Calculations on TiPtSi₂ [Pmn2₁] with PET-MAD-S 1.6 (machine-learned potential) yield a bulk modulus of 148 GPa.

With PBEsol, we obtain for ordered CdInAl₀.₅Ga₀.₅O₄ [R3m] a bulk modulus of 159 GPa.

With PET-OMat-S (machine-learned potential), we obtain for CsGeBrCl₂ [Cm] a bulk modulus of 9 GPa.

Calculations on AuCu3Sn4 [C2/m] with PBE yield a bulk modulus of 77 GPa.

Calculations on ordered Sn₀.₁Ge₀.₇Si₀.₂ [R3m] with PET-OMat-S (machine-learned potential) yield a bulk modulus of 58 GPa.

With MACE-MPA-0 (machine-learned potential), we obtain for NbVO5 [Cc] a bulk modulus of 95 GPa.

With r2SCAN, we obtain for Cs2Li2Br3Cl [P4mm] a bulk modulus of 17 GPa.

Calculations on GeSb₂Se₄ [R3m] with rev-vdW-DF2 yield a bulk modulus of 38 GPa.

Calculations on Pt₃Au₂Ag [Amm2] with EAM (force field) yield a bulk modulus of 207 GPa.

With PET-OMat-S+D3(BJ) (machine-learned potential), we obtain for AlIn₃Ga₂As₆ [P1] a bulk modulus of 61 GPa.

With PBEsol, we obtain for WCrSi₄ [C2/m] a bulk modulus of 219 GPa.

Calculations on GeSi₁₁ [P4̄m2] with PBE yield a bulk modulus of 87 GPa.